Formula; Symmetry; Case; Theory; Result
Au8Sn; I4/mmm; -; DFT (PBEsol); density of states N(E) averaged over approximately EF ± 0.4 eV 0.331 states/eV per atom
Fe4Rh4Ni5; P-1, triclinic; -; BLYP; "density of states N(E) averaged over approximately EF ± 0.4 eV 1.115 states/eV per atom; spin polarisation of the electronic states near the Fermi level -17.48 %; largest on-site spin moment 2.808 μB"
L12 TiPd3; -; As on the Pd site (AsPd), site fraction 1/24; WC; density of states N(E) averaged over approximately EF ± 0.4 eV 0.923 states/eV per atom
SrMg6Ga2; P4/mmm, tetragonal; neutral Mg vacancy (VMg) (site 3 of 3), 36-atom supercell; BEEF-vdW; density of states N(E) averaged over approximately EF ± 0.4 eV 0.428 states/eV per atom
La2Cr2CSi2; I4/mmm; Sb substituting for Si, 25% Sb; r2SCAN+SOC; density of states N(E) averaged over approximately EF ± 0.4 eV 0.835 states/eV per atom
Sc3S4; P-1, triclinic; Cl on the S site (ClS) (4-fold site), site fraction 1/16; DFT (r2SCAN); density of states N(E) averaged over approximately EF ± 0.4 eV 0.348 states/eV per atom
PtBiSe; P2_13, cubic; W on the Bi site (WBi), site fraction 1/8; DFT (r2SCAN); density of states N(E) averaged over approximately EF ± 0.4 eV 0.415 states/eV per atom
Pd6CuAs; C2/m, monoclinic; -; hybrid DFT (HSE06); density of states N(E) averaged over approximately EF ± 0.4 eV 0.409 states/eV per atom
Sc2TiSnN; P4/mmm, tetragonal; P on the N site (PN), site fraction 1/6; r2SCAN+D3(BJ); density of states N(E) averaged over approximately EF ± 0.4 eV 0.799 states/eV per atom
AgSeO3; -; 2D sheet; BLYP; density of states N(E) averaged over approximately EF ± 0.4 eV 0.429 states/eV per atom
LaScCu4; Cmmm; Co substituting for Cu, 1 in 16; HSE12s; density of states N(E) averaged over approximately EF ± 0.4 eV 0.545 states/eV per atom
Pd3In; P6_3/mmc, hexagonal; neutral In-on-Pd antisite defect (InPd), 24-atom supercell; DFT (PBEsol); density of states N(E) averaged over approximately EF ± 0.4 eV 0.481 states/eV per atom